r2SCAN meta-GGA run on Mo3Fe3C (Fd-3m) finished: magnetization M = 1.08 μB per atom
r2SCAN meta-GGA run on MnFe3Si4 (R3) finished: d ln M/d ln V = 1.04, bulk modulus of elasticity = 208 GPa
r2SCAN+rVV10 run on lanthanum indium bismuth nitride (La4InBiN) (Cmcm) finished: per-atom electron population of the occupied La(5d) states = 1.9, centroid of the occupied La 5d PDOS (EF = 0) = -2.10 eV, per-atom electron population of the occupied La(4f) states = 0.2, centroid of the occupied La 4f PDOS (EF = 0) = -2.03 eV, per-atom electron population of the occupied In(5s) states = 1.2, centroid of the occupied In 5s PDOS (EF = 0) = -5.31 eV
r2SCAN meta-GGA run on La-Nb-Fe compound LaNb2Fe9 (R-3m) finished: La atomic magnetic moment μ(La) = -0.28 Bohr magnetons, Nb atomic magnetic moment μ(Nb) = -0.89 Bohr magnetons
r2SCAN+rVV10 run on CaAgScTe3 (Cmcm) finished: mean net atomic charge of Ag from Bader analysis = -0.05 e, mean net atomic charge of Ca from Bader analysis = 1.49 e, mean net atomic charge of Sc from Bader analysis = 1.70 e, mean net atomic charge of Te from Bader analysis = -1.05 e
HSE06 hybrid DFT run on SnY6Si2Te3 (C2/m) finished: theoretical band gap in the presence of spin-orbit coupling = 0.00 eV
r2SCAN meta-GGA run on rhodium platinum boride (RhPt2B) (Cm) finished: interband contribution to ε2 at 0.5 eV = 117, interband contribution to ε2 at 0.75 eV = 66, interband contribution to ε2 at 1 eV = 54, interband contribution to ε2 at 1.25 eV = 38, interband contribution to ε2 at 1.5 eV = 27, interband contribution to ε2 at 2 eV = 19
r2SCAN+rVV10 shifted to the HSE06 gap run on lithium strontium lead bromide (Li2SrPbBr6) (R3) finished: direct optical absorption onset E_onset at 1 μm⁻¹ = 4.53 eV, theoretical absorption onset energy minus bandgap = 0.16 eV, direct optical absorption onset E_onset at 10 μm⁻¹ = 4.87 eV, direct absorption coefficient at 589 nm = 0.00 per μm, ideal solar cell efficiency for a 0.5 μm thick absorber with direct absorption only = 0.0 %
r2SCAN+rVV10 run on La4AsTe2Se (P2/m) (remark: metallic, and in good metals electrons carry most of the heat) finished: ratio of bulk modulus to shear modulus = 1.88, longitudinal wave velocity = 4.18 km s⁻¹, vt = 2.33 km s⁻¹, average sound velocity = 2.60 km s⁻¹, T_Debye = 246 K, glass limit of κ_lat = 0.50 W/(m K)
r2SCAN meta-GGA run on Zr-Ir-Ga compound Zr2IrGa8 (P4/mmm) finished: lightness in the CIE L*a*b* color space = 79, CIELAB red-green coordinate a* = -1, CIE b* = 4, C*ab = 4
r2SCAN+U run on thallium tin vanadium fluoride (TlSnVF6) (P1) finished: heat of formation = -2.65 eV per atom
r2SCAN meta-GGA run on Ni4FeS4 (I-42m) finished: zz component of the Fe electric-field-gradient tensor in its principal axis system = 0.50 ×10²¹ V/m², η of the EFG at Fe = 0.00, zz component of the S electric-field-gradient tensor in its principal axis system = 2.07 ×10²¹ V/m², η of the EFG at S = 0.10, magnitude of CQ(S) = 3.47 MHz, highest nuclear quadrupole resonance frequency of sulfur = 1.74 MHz
HSE06 hybrid DFT run on sodium bismuth mercury fluoride (NaBiHgF6) (P3) finished: theoretical bandgap energy = 4.73 eV
r2SCAN+rVV10 shifted to the HSE06 gap run on Ba4RbP3O (I4/mcm) finished: ordinary refractive index at 589 nm = 2.94, refractive index along the c axis at 589 nm = 2.83
r2SCAN meta-GGA run on Cr-Rh-Pt compound Cr2Rh3Pt3 (Pmmm) finished: (ρλ)_max (worst transport axis) = 9.43 ×10⁻¹⁶ Ω m²
r2SCAN shifted to the HSE06 gap run on sodium lithium neptunium chloride (NaLi2NpCl6) (R3) finished: direct optical absorption onset E_onset at 1 μm⁻¹ = 5.16 eV, theoretical absorption onset energy minus bandgap = 1.29 eV, direct optical absorption onset E_onset at 10 μm⁻¹ = 5.31 eV, direct absorption coefficient at 589 nm = 0.00 per μm, ideal solar cell efficiency for a 0.5 μm thick absorber with direct absorption only = 0.0 %